Calculated properties

[r2SCAN + T-matrix and Boltzmann transport] GaAs, cobalt at the gallium position, defect density 1e20 cm-3, -1 charge state, 3 unpaired spins, electron-phonon scattering not included (remark: this method missed its lab check on dopants that give free carriers; leaves out scattering by the defect's spin or reorientation; the change in the bonds probably reaches beyond the atoms calculated): lattice thermal conductivity at room temperature with defect scattering from the mass difference only = 42.0 W/(m K)
[DFT-PBEsol] otherwise H-terminated Si(110), band of the wag of AsH2 bonded to Si (one mode per cell) at the reacting site after the step AsH3(g) → AsH2* + H* (at two bonded surface atoms (bare Si and bare Si)), 1.3 nm² supercell (remark: the product may have lower forms): vibrational frequency in the harmonic approximation = 554 1/cm
[DD-PBE0] F on O's site in amorphous In-Ga-Zn oxide (In:Ga:Zn = 2:2:1), at an O site originally bonded to Ga at 1.87 Å, Ga at 1.90 Å, In at 2.33 Å, Fermi level at the conduction band minimum, against ½F2 and ½O2 (remark: a learned potential made the glass; not checked against measurements; one site in one model): formation energy in charge state +1 = -0.45 eV, formation energy in charge state -1 = 0.89 eV
[ωB97M-V//ωB97X-D3(BJ)] gas-phase dissociation GeCl4(py)⁻ (in loosely held pieces) → GeCl3(py)⁻ (as loosely held pieces) + Cl, py: pyridine (remark: not checked against measurements): ΔE_diss(0 K) = 1.79 eV
[rev-vdW-DF2] MoO2I* on Mo(321) (remark: this method missed its lab check; some starts fell apart, so it may be short-lived): energy of adsorption (negative = exothermic) = -6.91 eV, formation energy referenced to solid Mo and gas-phase HI, H2O and H2 = -5.15 eV
[B3LYP-D4/C-PCM] intermediate in the aqueous cleavage of the Si-O bond of Si(OH)3-OSiF3 (a cluster model of SiO2) by HF with H3O⁺, 3 further explicit waters, etchant at 1 mol/L, its parts already together, associative path; at this point: adduct: Si-O bond distance (bond to the leaving group) = 1.746 Å, Si–F distance to the incoming group = 1.714 Å, angle between the newly bound group and the leaving group at the reaction center = 177 degrees
[LDA on r2SCAN+rVV10 geometries] parallel-plate capacitor of wurtzite-type Ga0.67Sc0.33N(0001) with both Al(111) plates grounded, 8 cation planes thick, ordered alloy with zigzag chains of the rarer cation, fcc Al strained to fit the film, single domain (remark: the same calculation in HSE06 missed its lab check; an electrode reconstructed; an interface reacted): electron barrier height for polarization directed away from the interface = 1.01 eV, electron injection barrier at the electrode to which the polarization points = 1.22 eV, p-type Schottky barrier with polarisation pointing away from the interface = 2.08 eV, hole SBH at the interface on the head side of the polarization vector = 1.87 eV
[PBEsol + non-self-consistent spin-orbit coupling on rescaled r2SCAN geometries] hexagonal Ru (P6_3/mmc), unsupported (0001) film with a thickness of 0.64 nm, made, 3 ML thick: density of states at the Fermi level = 0.938 states/(eV atom)
[r2SCAN on HSE06 geometries] 4H-SiC, defect pair of a missing carbon atom and a missing carbon atom, 4H host, one h and one k site of the C sublattice, +1 charge state, spin-1/2, near-Cs symmetry: total spin population on the C atoms = 0.34 electrons, total spin population on the Si atoms = 0.66 electrons
[r2SCAN ΔSCF on r2SCAN+rVV10 geometries] bare RuAl(110) surface, F atom (bonded to B, and to Ru of the surface; one of 2 alike) of intact adsorbed BF3, surface coverage 1.00 nm⁻² (remark: not checked against measurements): F 1s binding energy shift relative to F bonded to B in gas-phase BF3 (work function of the adsorbate-free surface added) = -4.27 eV, ΔBE_initial(F 1s) vs. F bonded to B in BF3(g), with Φ of the adsorbate-free surface added = -0.52 eV, final-state term of ΔBE(F 1s) vs. F bonded to B in gas-phase BF3, after adding the work function Φ of the adsorbate-free surface = -3.75 eV
[r2SCAN+rVV10//rev-vdW-DF2] C2H2* dissociation to CHC* and H* on NiSi(010) with mixed Ni/Si termination (indexed with b < a < c) (remark: not checked against measurements): energy change of the surface reaction, each species adsorbed on its own = 0.63 eV
[DFT-r2SCAN] tetragonal (P42/nmc) HfO2 with Tb on 12.5% of the cation sites and compensating vacancies on 3.12% of the O sites, stress-free, one quasi-random Hf28Tb4O62 cell (remark: not checked against measurements; the tetragonal cell is distorted, and is tetragonal only on average): minimum pseudocubic lattice parameter = 5.129 Å, second-longest pseudocubic lattice parameter = 5.130 Å, longest pseudocubic axis = 5.149 Å
[DFT-r2SCAN] monoclinic HfO2 (P21/c), Si on Hf's site next to Ti on Hf's site, charge 0, C1 symmetry, local vibrational mode: the highest of 2, mainly a stretch of O-Si (remark: its lab check passed, but had no case like this): vibrational frequency in the harmonic approximation = 931 1/cm, ω_harm (defect ²⁸Si → ³⁰Si) = 926 1/cm, harmonic frequency ω with an O atom 1.65 Å away from the defect's Si labeled as ¹⁸O instead of ¹⁶O = 893 1/cm
[ωB97M-V//ωB97X-D3(BJ)] gaseous FeI(CO)2, name: dicarbonyliodoiron (remark: not checked against measurements; spin-contaminated; probably a little low, as the bonds to iodine come out too short): vertical EA = 1.48 eV, E(neutral) − E(anion) at the anion's equilibrium geometry = 2.49 eV
[ωB97X-D3(BJ)] reactant complex of the gas-phase oxidative addition RhCp(CO) + CH3OH → RhH(CH3O)Cp(CO), singlet spin state: S_rel (298 K, 1 bar, separated reactants as zero) = -159.9 J/(mol K), net charge of the first reactant fragment from Hirshfeld population analysis = -0.18 e
[scalar-relativistic r2SCAN] an isolated pair of neutral F and Cr atoms, lowest electronic state found, spin-unrestricted: Nα − Nβ at R = 0.9 Å = 1, Nα − Nβ at R = 1 Å = 1, Nα − Nβ at R = 1.1 Å = 5, Nα − Nβ at R = 1.2 Å = 5, Nα − Nβ at R = 1.3 Å = 5, Nα − Nβ at R = 1.4 Å = 5